Simulation summary

At the r2SCAN on HSE06 geometries level, the Hf_Al–Cl_O pair in alpha-alumina (charge +1, spin 1/2, about C1 symmetry, nucleus: O with 3 Al at 1.83 to 1.95 Å and 1 Hf at 2.08 Å, 2.08 Å from the atom with the most spin) shows a ¹⁷O quadrupole coupling constant of -2.46 MHz and a spin density integrated over the atom's Voronoi cell of 0.065 electrons.